DFT results

a capacitor at V = 0 (film: wurtzite Ga$_{0.67}$Sc$_{0.33}$N (0001), both electrodes: CoSi$_2$ (111) with Si termination) (8 cation planes thick, ordered alloy with zigzag chains of the rarer cation, fluorite-type CoSi2 strained to fit the film, abrupt single-domain model, at the interface that the polarization points away from) was studied in r2SCAN+rVV10 (remark: not checked against measurements), where its interfacial Sc–Si contact density (Sc in the film, Si in the electrode) equals 5.9 per nm², its minimum Sc(film)–Si(electrode) interatomic distance d$_{min}$ equals 2.74 Å and its average Sc(film)–Si(electrode) contact distance equals 2.94 Å.